## KGdS4 in #125, (0 0 1) surface plane
r2SCAN meta-GGA results
ionization energy: 1.34 eV

## Ga2Te5 in I4/m, (110) surface
r2SCAN+rVV10 results
ionization energy: 5.17 eV

## Ti3Sn7O20 in #65, (0 1 0) surface plane
r2SCAN meta-GGA results
ionization energy: 7.60 eV

## β′-LiNiPO4, (0 1 0) surface plane
r2SCAN+U results
ionization energy: 7.82 eV

## BeCN2 in #119, (1 0 0) surface plane
r2SCAN meta-GGA results
ionization energy: 6.33 eV

## anti-Ruddlesden–Popper Ca4Bi2O, (0 0 1) surface plane
r2SCAN meta-GGA results
ionization energy: 3.72 eV

## Cu2CdGeTe2S2 in C2, (100) surface
r2SCAN meta-GGA results
ionization energy: 4.89 eV

## Ca2TeI2 in R-3m, (0001) surface
r2SCAN+rVV10 results
ionization energy: 6.32 eV

## SrGd2O4 in #62, (0 0 1) surface plane
r2SCAN meta-GGA results
ionization energy: 5.10 eV

## Ca3Ga2P4 in #15, (1 0 -1) surface plane
r2SCAN+rVV10 results
ionization energy: 4.15 eV

## LaZnPO in #129, (1 0 2) surface plane
r2SCAN+rVV10 results
ionization energy: 3.92 eV

## FeTaO4 in #13, (0 1 0) surface plane
r2SCAN meta-GGA results
ionization energy: 6.92 eV

## Na2CuP in #63, (1 0 0) surface plane
r2SCAN+rVV10 results
ionization energy: 2.36 eV

## ZnGaON in #26, (0 1 0) surface plane
r2SCAN meta-GGA results
ionization energy: 4.77 eV

## SrLaZnRuO6 in P21, (100) surface
r2SCAN meta-GGA results
ionization energy: 4.43 eV

## Dy2CF2 in #164, (0001) surface plane
r2SCAN+rVV10 results
remark: 4f levels left out
ionization energy: 4.06 eV

## AgFeCl5 in C2/c, (1-10) surface
r2SCAN+rVV10 results
ionization energy: 7.58 eV

## Ba2Cu2ThSe5 in C2/m, (10-1) surface
r2SCAN+rVV10 results
ionization energy: 4.98 eV

## MgGa2SiAs4 in I-42m, (102) surface
r2SCAN meta-GGA results
ionization energy: 5.32 eV

## δ-Gd2Si2O7 in #62, (1 0 0) surface plane
r2SCAN meta-GGA results
ionization energy: 7.39 eV

## SiSe2 in #164, (0001) surface plane
r2SCAN+rVV10 results
ionization energy: 5.95 eV

## Bi2SeS2 in #62, (1 0 0) surface plane
r2SCAN+rVV10 results
ionization energy: 5.62 eV

## La7Ta3W4O30 in #2, (0 0 1) surface plane
r2SCAN meta-GGA results
ionization energy: 7.18 eV

## AgZn2BO4 in #31, (0 1 0) surface plane
r2SCAN meta-GGA results
ionization energy: 5.60 eV

## RaMgCrF7 in #14, (1 0 -2) surface plane, spin-restricted
r2SCAN+U results
ionization energy: 6.68 eV

## cubic Sc2O3, (1 1 1) surface plane
r2SCAN meta-GGA results
ionization energy: 6.37 eV

## LuTa3O9 in #11, (1 0 -2) surface plane
r2SCAN meta-GGA results
ionization energy: 7.21 eV

## Y2GeCl2 in #166, (0001) surface plane
r2SCAN+D4 results
ionization energy: 4.42 eV

## ScInS3 in #36, (0 1 0) surface plane
r2SCAN meta-GGA results
ionization energy: 6.75 eV

## Cd3TeSe2 in #43, (0 1 0) surface plane
r2SCAN+rVV10 results
ionization energy: 5.82 eV

## Gd3CdAlS7 in #173, (10-10) surface plane
r2SCAN meta-GGA results
ionization energy: 5.41 eV

## LaSc3Te6 in P21/m, (30-1) surface
r2SCAN+rVV10 results
ionization energy: 5.42 eV